DFT results

Calculations on SrMg5P4 (P-3m1) with DFT-r2SCAN yield a largest ω_LO among the polar modes of 400 cm^-1.
With r2SCAN+U, we obtain for Ca3CoIrO6 (C2/c) a √⟨u_a²⟩ of Ca at 298 K of 0.083 Å, a u_rms(Ca) along b at 298 K of 0.081 Å, a Ca c-axis RMS displacement at 298 K of 0.080 Å, a √⟨u_a²⟩ of Co at 298 K of 0.103 Å, a u_rms(Co) along b at 298 K of 0.088 Å and a Co c-axis RMS displacement at 298 K of 0.101 Å.
With DFT-r2SCAN, we obtain for ZnTeF6 (R-3) a Fröhlich polaron coupling constant for holes of 5.70 and a mean longitudinal optical phonon energy of 57 meV.
Calculations on electrons in DyCuOSe (P4/nmm) with r2SCAN with spin–orbit coupling yield a S at carrier concentration 1e+18 cm⁻³ and T = 300 K of -325 uV/K, a S at carrier concentration 1e+19 cm⁻³ and T = 300 K of -146 uV/K and a S at carrier concentration 1e+20 cm⁻³ and T = 300 K of -42 uV/K.